Computed values

Crystal  Space group  Functional  Remark  Result
Sc$_{4}$GeSe$_{3}$  I4/mmm, #139  r2SCAN+rVV10  -  modulus of rigidity (G) 58 GPa; Young's modulus 142 GPa
Ba$_{3}$AlO$_{5}$  I4/mcm, #140  r2SCAN meta-GGA  -  total magnetic moment per atom 0.11 Bohr magnetons per atom
tetragonal rutile SnO$_{2}$  -  a search for surface states (r2SCAN)  may differ on a face or cut of like energy  calculated band gap narrowing due to unoccupied surface states 0.00 eV; calculated band gap narrowing due to occupied surface states 0.56 eV; calculated total extent of surface states into the band gap 0.56 eV
Sr$_{5}$Nb$_{3}$O$_{12}$F  P6$_{3}$/m, #176  r2SCAN+rVV10  -  ΔH$_{f}$ -3.26 eV/atom